First-principles data

compound	symmetry	case	functional	remark	¹⁷O isotropic hyperfine coupling constant [MHz]	¹⁷O anisotropic hfi parameter (A∥ − a)/2 [MHz]
o-hafnium oxide	Pca21, No. 29	Si–Y defect pair (Si_Hf–Y_Hf), charge 0, spin 1/2, about C1 symmetry, nucleus: O with 1 Si at 1.71 Å and 3 Hf at 2.28 to 2.72 Å, 2.53 Å from the atom with the most spin	r²SCAN on HSE06 geometries	a lower, rearranged state exists; the electron may be partly the host's own; in a test radical the isotropic part was over 25% off the all-electron value	-7.28	-5.87